Calculated properties

Crystal & Case & Theory & Remark & Result \\
\hline
H-terminated Si(001)-(2×1) & band of the bend of GeH bonded to Ge and two Si (4 modes per cell) at the reacting site before the step BH3(g) + H* → BH2* + H2(g) (at a surface Ge atom next to Ge), computational cell 2.4 nm² in area & DFT (PBEsol) & - & harmonic wavenumber (intensity-weighted mean) 544 cm-1 \\
α-cristobalite SiO2(101) with a single-silanol density of 4.9 nm⁻² & band of the bend of OH bonded to Si (mixed with the Si-O stretch of OH bonded to Si; 3 modes per cell) at the reacting site after the step O-H* + HfBr4 → O-HfBr3* + HBr, computational cell 1.6 nm² in area & r2SCAN+rVV10 & such values missed their lab check in r2SCAN+rVV10; the product may have lower forms; less sure, as it couples to atoms that were held & harmonic wavenumber (intensity-weighted mean) 875 cm-1; harmonic wavenumber with D in place of H 723 cm-1 \\